| Compound | Symmetry | Case | Theory | Remark | Result |
|---|---|---|---|---|---|
| Sn–N bond breaking by OH⁻(aq) in the Sn(OH)3-NHSn(OH)3 cluster model of an oxidized Sn nitride surface | - | hydrolytic pathway, 1 M etchant, 3 added explicit waters | LC-ωPBE-D3(BJ)/SMD//B3LYP-D4 | this method missed its lab check; the change with temperature is unreliable; the metal has fewer neighbors than in many solids, so may react far more easily than its film; the metal may hold too few waters; ωB97M-V's barriers on metals are below measured ones; forms with a further bridge, which can be much lower, were left out | log10 of the Eyring rate per bond in s⁻¹ (80 °C, 1 mol/L of etchant) 4.8 |
| ISF on (111) in a chemically disordered fcc Cu0.75Zn0.25 alloy | - | before any segregation | PBEsol on r2SCAN geometries | the same calculation in r2SCAN missed its lab check | fault energy -9.6 mJ/m² |
| H interstitial near the SiO2–Si(111) interface | - | distance to interface 2 = 0.1 Å, in a-SiO2, CN(Si) = 2 at q = +1, CN(Si) = 1 at q = -1 | HSE06 | one site in one model | net spin moment (charge state 0) 1 μB; length of the H atom's shortest bond, to Si (charge state 0) 1.498 Å; intrinsic atomic orbital (IAO) charge of the H atom (charge state 0) -0.12 e; largest Hirshfeld spin of one atom, on Si (charge state 0) 0.43 μB |
| W(110), with half a layer of O in threefold hollows (2×1) | - | reaction SiMe3(NMe2) → SiMe3* + NMe2* (dissociative adsorption), 1.13 nm² cell | r2SCAN+rVV10 | - | zero-point correction to the activation barrier (from the adsorbed state) -0.02 eV; zero-point correction to the transition-state energy (relative to the separated reactants) -0.03 eV; zero-point correction to the adsorption energy before reaction -0.01 eV; zero-point correction to the reaction energy (from the separated reactants to the product) -0.01 eV |
| anatase cell of 8 TiO2 units with 1 La and 1 Sb occupying Ti positions | - | lowest-energy configuration in the search, zero-stress geometry, symmetry P1, a ≤ b along the parent anatase axes, single-domain crystal at constant strain, 0 K | r2SCAN+rVV10 with PBEsol's Born charges and ε∞ | this method missed its lab check; the cell is polar, so this may be a frozen ferroelectric's response | permittivity between fields of ±1 MV/cm (along b) 67.5; polarization induced by 1 MV/cm (along b, in the stiffer sense) 4.29 μC/cm²; energy density stored at 1 MV/cm (along b, in the stiffer sense) 1.85 J/cm³; polarization induced by 1 MV/cm (along b, in the softer sense) 7.48 μC/cm²; energy density stored at 1 MV/cm (along b, in the softer sense) 2.67 J/cm³ |
| gaseous F2 | - | - | PBE0-D3(BJ) | - | dipole moment 0.00 D; HOMO energy -11.63 eV; calculated HOMO-LUMO gap 8.30 eV; zero-point energy 6.6 kJ/mol; standard entropy at 298 K 202 J/(mol K) |
| otherwise H-covered Si(001)-2×1 | - | band of the symmetric Si-H stretch of SiH2 bonded to Cl and Ge (one mode per cell) at the reacting site after the step SiH2Cl2(g) → SiH2Cl* + Cl* (at the two atoms of one dimer (bare Si and bare Ge)), 2.4 nm² cell | PBEsol | not checked against measurements; the product may have lower forms; rough, from few k-points | infrared intensity (per cell, summed over both in-plane directions) 130 km/mol |
| ordered Hf0.5Zr0.5O2 | Pc, No. 7 | Va_O-Va_O associate, ordered alloy, ground-state structure in each charge state | DD-r2SCAN | not checked against measurements | lowest principal value of the elastic dipole (positive if it expands the crystal) (charge -2, Fermi level at the valence band top) -10.1 eV; middle principal value of the elastic dipole (positive if it expands the crystal) (charge -2, Fermi level at the valence band top) 5.5 eV; highest principal value of the elastic dipole (positive if it expands the crystal) (charge -2, Fermi level at the valence band top) 6.5 eV |